crystal & space group & method & result \\
\hline
Ni9CuSn2 & P4/mmm & r²SCAN & Ni–Cu nearest-neighbor distance 2.46 Å; d_NN(Ni–Ni) 2.46 Å; Ni–Sn nearest-neighbor distance 2.58 Å \\
Hf3Pd4Al & P4/mmm & r²SCAN & n(Hf 5d) per atom summed over filled states 2.9; band center ε_5d − E_F of occupied Hf states -2.63 eV; n(Pd 4d) per atom summed over filled states 9.2; band center ε_4d − E_F of occupied Pd states -3.94 eV; n(Al 3p) per atom summed over filled states 2.4; band center ε_3p − E_F of occupied Al states -3.46 eV \\
CuMgP2O7 & P21/c & r2SCAN+U & convex hull distance ΔE_hull 0.0 meV per atom; ρ_calc 3.67 g cm⁻³ \\
CuZn2AsO6 & C2/c & r2SCAN with spin–orbit coupling & SOC-induced valence-band spin splitting 0.00 meV; spin-splitting parameter α of the valence band 0.00 eV Å; conduction-electron spin splitting 0.00 meV; conduction-band spin-splitting constant α 0.00 eV Å \\